DFT results

triclinic C18S2F10 (space group P-1, triclinic) / r2SCAN+D4 / bulk modulus 13 GPa
rhombohedral Au17Ca2 (space group R-3m, rhombohedral) / DFT-r2SCAN / density 15.29 g/cm³ / energy above competing phases 22 meV/atom / cohesive energy 3.55 eV/atom / states at Fermi level 0.23 per eV per atom
(100)-oriented cubic PtRh7 surface (space group Fm-3m, cubic) / DFT-r2SCAN / surface energy 2.6 J/m2
Ta2AlC MAX phase (space group P63/mmc), (10-10) surface / DFT-r2SCAN / work function 4.0 eV